Calculated properties

1. zinc-blende GaP (F-43m), N on P's site next to S on P's site, charge 0, spin 1/2, about Cs symmetry, nucleus: N with 4 Ga at 2.03 to 2.05 Å, part of the defect, 2.05 Å from the atom with the most spin: HSE06 (remark: this charge is never the stable one) ¹⁴N isotropic hyperfine coupling constant 155 MHz, ¹⁴N anisotropic hyperfine constant b (A∥ = a + 2b) 1.47 MHz, ¹⁴N NQCC -0.22 MHz, ηQ 0.03, Voronoi atomic spin population ρ 0.095 electrons, net s-electron spin within the atom's projector augmented-wave sphere 0.047 electrons
2. CH3C5H5* → CH3C5H4* + H* on Rh(100), MeCpH: 1-methylcyclopentadiene: harmonic transition-state theory on optB88-vdW//rev-vdW-DF2 (remark: the same calculation in rev-vdW-DF2 missed its lab check on barriers) log10 of the forward rate constant in s⁻¹ at 200 °C 11.2, log10 of the forward rate constant in s⁻¹ at 300 °C 11.5, log10 of the forward rate constant in s⁻¹ at 400 °C 11.7, log10 of the reverse rate coefficient in s⁻¹ per surface site at 300 °C, for unit coverages of the reacting species 3.9, log10 of the reaction probability per gas-surface collision at 300 °C 0.0
3. amorphous InZnO_x (In/Zn = 2/1), O atom (bonded to 3 In; 2.69 Å from the defect) at an O vacancy (charge +2; the missing O was bonded to 2 In and 2 Zn; nearest metals Zn at 2.1 Å, In at 2.4 Å, Zn at 2.5 Å, In at 2.7 Å and In at 3.2 Å): r2SCAN (remark: not checked against measurements; a learned potential made the glass; without the cell's charged background, about 0.2 eV higher per unit of positive charge; with the core hole its sign may differ) initial-state oxygen 1s core-electron binding energy minus its mean value in the film without defects -0.09 eV, defect-induced initial-state shift in the O 1s binding energy of the same atom 0.64 eV
4. Ge(OH)3–OGe(OH)3 + H3O⁺(aq) (Ge–O acid hydrolysis, GeO2 cluster model), 6 additional explicit water molecules, 1 M etchant, associative pathway, not the lowest path found: r2SCAN-D4/SMD//B3LYP-D4 (remark: this method missed its lab check; probably too high, as the hydronium must stay beside the bond) free energy of activation ΔG_act (25 °C, max. rise from reactants or any prior minimum) 47.3 kJ/mol
5. the gas-phase ligand exchange TaF5 + Ga(CH3)3 → Ta(CH3)F4 + Ga(CH3)2F: collision-limit rate theory on PBE0-D3(BJ)//ωB97X-D3(BJ) (remark: not checked against measurements; no saddle was found, and the real rate may be far lower) upper bound on log10 k_HPL at 100 °C (k in cm³/molecule/s) -13.2, upper bound on log10 k_HPL at 200 °C (k in cm³/molecule/s) -12.1, upper bound on log10 k_HPL at 300 °C (k in cm³/molecule/s) -11.5, upper bound on log10 k_HPL at 400 °C (k in cm³/molecule/s) -11.0
6. alpha-cristobalite SiO2 (101) surface carrying 4.9 × 10¹⁴ single silanols/cm², band of the bend of OH bonded to Si (the lower in wavenumber of 2 such; one mode per cell) at the reacting site after the step O-H* + SiMe3(NEt2) → O-SiMe2(NEt2)* + CH4, A_cell = 1.6 nm²: PBEsol (remark: not checked against measurements; the product may have lower forms) infrared band strength per cell for out-of-plane polarisation 1.3 km/mol
7. amorphous In-Ga-Zn-O (In:Ga:Zn = 2:1:3), In atom (with a share of the trapped electrons; neighbours O at 2.17, 2.25, 2.26 and 2.42 Å; nearest metal Zn at 2.65 Å; 3.68 Å from the defect) at an O vacancy holding one H (charge -1; as H on metal; the missing O was bonded to 3 In and 1 Zn; nearest metals In at 2.0 Å, In at 2.1 Å, Zn at 2.4 Å, Zn at 3.2 Å and Zn at 3.2 Å): r2SCAN (remark: not checked against measurements; a learned potential made the glass; it may ionize in a larger cell; metals trap two of the electrons, and in HSE06 such forms are almost never as stable as charge +1; includes a lasting rearrangement of the glass; without the cell's charged background, about 0.2 eV higher per unit of positive charge; with the core hole its sign may differ) initial-state indium 1s core-electron binding energy minus its mean value in the film without defects 0.08 eV, defect-induced initial-state shift in the In 1s binding energy of the same atom -0.02 eV
8. Ni2Al3 (P-3m1), Ar migration by the interstitial mechanism: RPBE on rescaled r2SCAN geometries (remark: not checked against measurements; reaching this path from the most stable site may cost more) migration barrier for 3D diffusion without ZPE correction 2.78 eV, activation energy for three-dimensional migration including r2SCAN zero-point energy 2.77 eV